Formula & Space group & System & Functional & Remark & Result \\
\hline
BaPbTi2O6 & I4mm, #107 & under biaxial strain of +2% in the (110) plane & GGA-PBEsol & doubtful: it relaxed to a cell whose proportions differ from the given one's by over 8% & strain energy per atom 5.651 meV/atom; mean in-plane stress σ_∥ (positive = tensile) 3.320 GPa \\
SnPb2SiGe4 & Amm2, #38 & under biaxial strain of +0.75% in the (010) plane & SevenNet-l3i5 (machine-learned potential) & - & strain energy per atom 0.721 meV/atom; mean in-plane stress σ_∥ (positive = tensile) 0.529 GPa \\
GaAlP2 & P-4m2, #115 & under biaxial strain of -1.2% in the (110) plane & GFN1-xTB (tight binding) & - & strain energy per atom 2.078 meV/atom; mean in-plane stress σ_∥ (positive = tensile) -1.301 GPa \\
PdRuSi & P-62m, #189 & under biaxial strain of -1% in the (0001) plane & MACE-MPA-0 (machine-learned potential) & - & strain energy per atom 1.551 meV/atom; mean in-plane stress σ_∥ (positive = tensile) -1.860 GPa \\
MgHgSeTe & R3m, #160 & -4.5% [1-100] uniaxial strain, lateral dimensions fixed & MACE-MPA-0 (machine-learned potential) & - & strain energy per atom 12.74 meV/atom; uniaxial tensile stress (negative in compression) -2.831 GPa \\
In3Ga3WO12 & R3 & -1% biaxial strain in the (0001) plane & GGA-PBE & - & strain energy per atom 1.359 meV/atom; mean in-plane stress σ_∥ (positive = tensile) -1.660 GPa \\
ScInN2 & P3m1, #156 & under biaxial strain of -0.75% in the (0001) plane & GGA-PBEsol & - & strain energy per atom 1.173 meV/atom; mean in-plane stress σ_∥ (positive = tensile) -1.617 GPa \\
filled skutterudite LaFe4P12 & - & -2.4% [111] uniaxial strain, lateral dimensions fixed & GGA-PBE & doubtful & strain energy per atom 8.270 meV/atom \\